Computed values

crystal; theory; remark; Fermi level at 300 K [eV]; log10 of the solubility per cm³; supersaturation [eV]
ZnO grown in a hydrogen ambient (10^0 bar, 400 °C, anion share 1) with Li at a doping level of 10^20.7 cm⁻³ and given a post-growth anneal at 400 °C; r2SCAN; hydrogen from H2 or its compound with the anion, whichever gives it the lower chemical potential; 0.00989; 19.80; 0.210